Simulation summary

CCSD(T)//ωB97X-D3(BJ) run on the gas-phase dissociative ionization e⁻ + SiH3CH2SiH2Me → SiH2Me + CH2SiH3⁺ (rearranged) + 2 e⁻, parent molecule: 1,3-disilabutane (remark: not checked against measurements) finished: minimum energy thermochemically required for the reaction at 0 K = 10.78 eV
r2SCAN+rVV10 run on β-Si₃N₄ (0001) surface without adsorbates, surface N atom (bonded to 2 Si, and to C of the adsorbate; 0.3 Å below the adsorbate-free surface's top heavy atom) beside intact adsorbed acetic acid, coverage 0.67 per nm² (remark: the surface is metastable, as it has a lower form; at best metastable, as a reacted form is lower) finished: length of the shortest nitrogen–silicon bond = 1.65 Å, distance from N to its farthest bonded Si neighbor = 1.77 Å, r(N_surf–C_ads) = 1.52 Å
PBEsol (partly with r2SCAN force constants) + T-matrix and Boltzmann transport run on C (Fd-3m), Se on C's site, charge +2, no free-carrier scattering, 1e20 defects/cm³ (remark: the same calculation in r2SCAN missed its lab check on dopants that give free carriers; from a small supercell, whose images affect the defect strongly) finished: lattice thermal conductivity (LTC) at T = 200 K = 899 W/(m K), lattice thermal conductivity (LTC) at T = 400 K = 517 W/(m K), lattice thermal conductivity (LTC) at T = 600 K = 445 W/(m K)
r2SCAN run on tellurium-doped Si₃Ge (P-4m2) containing 2.5×10²⁰ cm⁻³ of substitutional Te_Ge (2.08% of that sublattice), ordered alloy, periodic array of neutral dopants, at the undoped r2SCAN lattice (remark: not checked against measurements) finished: SOC-induced change in EF − E_CBM (undoped host, rigid-band approximation, same electron concentration) = -0.001 eV
r2SCAN on r2SCAN+rVV10 geometries run on amorphous silicon nitride with excess silicon and 13 at.% incorporated H (SiN:H, simulated as Si₅₂N₅₆H₁₆), reaction Si-H + H2O → Si-OH + H2 of one molecule with one Si-H bond, at one 1.48 Å bond picked as typical, with the attacked Si bonded to 1 H and 3 N, and the leaving H to 1 Si (remark: not checked against measurements; the glass is a bond-switching model) finished: pre-reactive complex energy relative to the separated reactants (free molecule and empty glass) = -0.34 eV
transition-state theory on r2SCAN+rVV10 (no better than guessing on published processes) run on clean Ru(0001) compared with amorphous SiO₂ with an OH density of 4.1 nm⁻², initial uptake of bis(2,4-dimethylpentadienyl)ruthenium after the inhibitor acetic acid (100 Pa; a full layer wherever it stays), precursor at 10 Pa (remark: this method missed its lab check on sticking probabilities; first steps on ideal surfaces, not a film's selectivity; one patch of a glass that a learned potential made; the slab has a lower form; this approach missed its lab check on selectivity; uptake on Ru(0001) is rough; uptake on SiO2 is rough) finished: orders of magnitude by which uptake on Ru(0001) is faster than on SiO₂ at 150 °C = -35.8, orders of magnitude by which uptake on Ru(0001) is faster than on SiO₂ at 250 °C = -29.2
RPBE on rescaled PBEsol geometries run on nickel disilicide (NiSi₂), (110) facet, fluorite structure, unreconstructed, terrace ending in a whole Si-Ni-Si layer, vicinal to (111), second lowest-energy edge termination in PBEsol at midway chemical potentials, whose least coordinated atom is Ni with 4 neighbours, with 1 fewer Si atom per period than the crystal and its terraces would have (remark: not checked against measurements) finished: surface energy σ (chemical potentials midway between the pure elements' limits) = 1.45 J/m^2
PBEsol run on perovskite CaTiO3 with 6 La for Ca and 6 Al for Ti in 8 formula units, one quasi-random cell, stress-free, space group Amm2, pseudocubic axes a ≤ b ≤ c, single domain at 0 K and fixed strain (remark: not checked against measurements; r2SCAN+rVV10 overestimates undoped CaTiO3's permittivity) finished: large-signal permittivity along a over ±1 MV/cm = 40.8, field-induced polarization along a at 1 MV/cm = 3.53 μC/cm2, energy storage density (ESD) for a field of 1 MV/cm parallel to a = 1.77 J/cm³
HSE06 at r2SCAN's lattice run on 4H-silicon carbide, Ge(Si)–C(Si) center, 4H polytype, charge 0, Cs symmetry, local vibrational mode: the 2nd highest of 4, mainly a stretch of C-C, in a phonon gap (remark: its lab check passed, but had no case like this) finished: vibrational frequency in the harmonic approximation = 717 cm^-1
HSE06-D3(BJ)//r2SCAN+rVV10 run on otherwise hydrogen-terminated Si(111) surface, reaction Br* + H* → HBr(g) (recombinative desorption) at two neighbouring top atoms (Si-Br and Ge-H), 1.15 nm² cell (remark: r2SCAN+rVV10 missed its lab check on barriers; a state with two lone dangling bonds may have a lower, spin-polarized form; the saddle may be that of another motion) finished: Ea = 2.69 eV, reverse barrier from the adsorbed products = 0.05 eV, overall energy barrier including desorption (largest rise from any state to a later one) = 3.06 eV
r2SCAN+rVV10 run on wurtzite AlN co-doped with 12.5% Mg and 12.5% Zr on the cation sublattice, with the dopants restricted to every other basal plane, stress-free, Al36Mg6Zr6N48 cell finished: mass density ρ = 3.603 g/cm³, effective polar-mode frequency perpendicular to the c-axis = 612 cm^-1, effective polar phonon frequency for E ∥ c = 546 cm^-1
PBE0-D3(BJ)//ωB97X-D3(BJ) run on SiH₃CH₂CH₂SiH₂ + H channel of gas-phase (CH₂SiH₃)₂ dissociation, parent molecule: 1,4-disilabutane (remark: not checked against measurements) finished: ΔE_diss(0 K) = 3.72 eV